| Crystal | Symmetry | Method | Remark | Result |
|---|---|---|---|---|
| C16H32CuN14O6 | P-1 | r2SCAN+rVV10 | - | μ_Cu 0.63 μB |
| Li3MgHg2 | P-3m1 | r2SCAN | - | colour parameter L* 91; CIE a* 1; colour coordinate b* 0.00; C* value in CIELAB color space 1 |
| La-Y-Sc compound LaY₆Sc | P4/mmm | r2SCAN | metallic, and in good metals electrons carry most of the heat | B/G ratio 1.62; longitudinal sound velocity 3.87 km s⁻¹; transverse sound velocity 2.25 km s⁻¹; average speed of sound 2.50 km s⁻¹; Debye temperature (ΘD) 232 K; minimum phonon thermal conductivity 0.45 W/m·K |
| ZrGeO₄ | I4₁/amd | r2SCAN + SOC | - | electronic band gap at the r2SCAN+SOC level 5.12 eV |
| Ca₃Sc₂(SeO₃)₆ | R3̄c | r2SCAN | - | EFG tensor eigenvalue Vzz for Ca 1.62 ×10²¹ V/m²; asymmetry parameter η of the Ca EFG tensor 0.00; magnitude of the Ca quadrupole coupling constant 1.60 MHz; position of the highest-frequency peak in the calcium NQR spectrum 0.343 MHz; EFG tensor eigenvalue Vzz for Se -36.3 ×10²¹ V/m²; asymmetry parameter η of the Se EFG tensor 0.16 |
| RbTl2Sn2I7 | Imm2 | r2SCAN+rVV10 | - | volume per atom 45.2 Å3/atom |
| Zr-Ti compound Zr₅Ti | P6̄2m | r2SCAN | - | Bader partial charge averaged over Zr sites -0.05 e; Bader partial charge averaged over Ti sites 0.29 e |
| Ca2RhIrSb2 | Ibam | HSE06 | - | calculated energy gap 0.00 eV |
| strontium gold germanide Sr₃Au₂Ge₂ | C2/m | r2SCAN | - | D(EF) with spin-orbit interaction 0.42 per eV per atom |
| ZrPd3In2 | P4/mmm | r2SCAN | - | EFG tensor eigenvalue Vzz for Zr 3.07 ×10²¹ V/m²; asymmetry parameter η of the Zr EFG tensor 0.00; magnitude of the Zr quadrupole coupling constant 13.1 MHz; position of the highest-frequency peak in the zirconium NQR spectrum 3.92 MHz; EFG tensor eigenvalue Vzz for In -9.13 ×10²¹ V/m²; asymmetry parameter η of the In EFG tensor 0.00 |
| Y-Sc-Au compound YSc₂Au₃ | P4/mmm | r2SCAN | - | shear modulus 37.8 GPa; Young's modulus of elasticity 102 GPa; Poisson's ratio 0.34; mass density 10.4 g/cm^3; bulk modulus under hydrostatic loading 109 GPa; A^U 0.22 |
| lithium lead uranium chloride Li₂PbUCl₈ | P1̄ | r2SCAN+U | - | μ_U 1.87 μB |
| SbAtBr₂ | C2/m | r2SCAN + SOC | - | spin-orbit-induced spin splitting in the valence band 0.00 meV; spin-splitting coefficient αVB 0.00 eV Å; conduction-band spin splitting 0.00 meV; coefficient α of the linear-in-k spin splitting in the conduction band 0.00 eV Å |
| silver magnesium fluoride Ag₂MgF₄ | I4/mmm | r2SCAN | - | hydrostatic pressure coefficient of the energy gap -4.0 meV/GPa; calculated bandgap volume deformation potential αV 0.32 eV; calculated slope of the minimum direct gap vs. ln(V/V0) -0.11 eV; bulk modulus under hydrostatic loading 80.4 GPa |
| TiPdPtZn | F-43m | r2SCAN | - | number of electrons in occupied 3d states per Ti atom 2.8; centre of gravity of the occupied Ti 3d states with respect to the Fermi energy -2.71 eV; number of electrons in occupied 4d states per Pd atom 9.3; centre of gravity of the occupied Pd 4d states with respect to the Fermi energy -3.71 eV; number of electrons in occupied 5d states per Pt atom 9.0; centre of gravity of the occupied Pt 5d states with respect to the Fermi energy -4.01 eV |
| YBr2F | Immm | r2SCAN+rVV10 | - | volume per atom 28.2 Å3/atom |
| TlCaMnCl5 | C2/c | r2SCAN+U+rVV10 | - | volume per atom 29.2 Å3/atom |
| Ta-Cu compound Ta₅Cu | C2/m | r2SCAN | - | bulk elastic modulus 198 GPa |
| scandium tin telluride Sc₆SnTe₅ | C2/m | r2SCAN+rVV10 | - | absorption cross section per particle volume (C_abs/V) for a small sphere immersed in water, 400 to 700 nm 17 μm²/μm³; absorption cross section per particle volume (C_abs/V) for a small sphere immersed in water, 700 to 1350 nm 14 μm²/μm³ |
| Yb-Zn compound YbZn₁₃ | Fm3̄c | r2SCAN | - | absorption cross section per particle volume (C_abs/V) for a small sphere immersed in water, 400 to 700 nm 7.3 μm²/μm³; absorption cross section per particle volume (C_abs/V) for a small sphere immersed in water, 700 to 1350 nm 2.5 μm²/μm³ |
| Na2CoU2(C2O4)6·4H2O | P-1 | HSE06 | - | calculated smallest valence-to-conduction band separation at the same k-point 3.25 eV |
| BaPt3As | Cmcm | r2SCAN | - | Ba 5d PDOS at EF (states/eV/Ba atom) 0.24; Pt 5d PDOS at EF (states/eV/Pt atom) 0.39; As 4s PDOS at EF (states/eV/As atom) 0.096; As 4p PDOS at EF (states/eV/As atom) 0.55 |
| Rb3ThF7 | Cm | r2SCAN | - | average QTAIM atomic volume of Rb 26.2 Å^3; average QTAIM atomic volume of Th 18.0 Å^3; average QTAIM atomic volume of F 17.6 Å^3 |
| Fr2NbBr5Cl | I4mm | r2SCAN+rVV10 | - | density-of-states mass of conduction electrons 3.2 m_e; effective density of states at the conduction band edge at 300 K 1.4e+20 cm^-3; ΔE to next CB (same spin) 0.04 eV; hole effective mass 15 m_e; m*_DOS,h 7.1 m_e; 300 K effective density of valence-band states NV 4.7e+20 cm^-3 |